Simulation summary

crystal, symmetry, functional, result
RbNaO, P4/nmm, "r2SCAN+rVV10 with independent particles and HSE06's gap, at long wavelengths", long-wavelength birefringence in the independent-particle approximation 0.024; index of refraction n(λ → ∞) at the independent-particle level 1.74
CeZr2N4, R-3m, r²SCAN, volume 13 Å3/atom